{"formula": "LiPbH3", "sg": "Pm-3m", "xc": "DFT-PBE", "E_form [eV/atom]": 0.18}
{"formula": "ordered Hf₀.₅Zr₀.₅O₂", "sg": "Pmn2₁", "xc": "DFT-PBEsol", "E_form [eV/atom]": -3.56}
{"formula": "TaBiPb₂O₆", "sg": "P4/mmm", "xc": "revPBE", "remark": "doubtful: it includes the strain energy of another functional's geometry", "E_form [eV/atom]": -1.37}
{"formula": "AlZnRe₂", "sg": "P4/mmm", "xc": "DFT-PBEsol", "E_form [eV/atom]": 0.25}
{"formula": "ordered Zr₀.₂Ti₀.₈N", "sg": "R3̄m", "xc": "DFT-PBEsol", "E_form [eV/atom]": -1.92}
{"formula": "Cd₄SSe₂Te", "sg": "P3m1", "case": "P3m1-type order, 30% pairs of dissimilar atoms", "xc": "PW91", "remark": "doubtful: it includes the strain energy of another functional's geometry", "E_form [eV/atom]": -0.55}
{"formula": "ordered Mo₀.₅W₀.₅C", "sg": "P3m1", "xc": "PET-MAD-S 1.6 (machine-learned potential)", "E_form [eV/atom]": 0.41}
{"formula": "nickel arsenide (NiAs)", "sg": "F4̄3m", "xc": "revPBE", "E_form [eV/atom]": 0.21, "experimental value": "NiAs (hexagonal, P63/mmc): formation enthalpy = -72 kJ/mol (298 K)"}